Calculated properties

Formula  System  Method  Remark  Result
alpha-aluminum oxide  Y–Zn complex (Y_Al–Zn_Al), charge +2, spin 3/2, about C1 symmetry  HSE06  the ground state is unsure  spin population summed over all Al atoms -0.06 electrons; spin population summed over all O atoms 3.03 electrons; spin population summed over all Y atoms 0.01 electrons; spin population summed over all Zn atoms 0.02 electrons
aluminum nitride  Li–vacancy complex (Li_Al–V_N), charge 0, spin 1/2, about Cs symmetry  r2SCAN on HSE06 geometries  -  spin population summed over all Al atoms 0.65 electrons; spin population summed over all Li atoms 0.07 electrons; spin population summed over all N atoms 0.28 electrons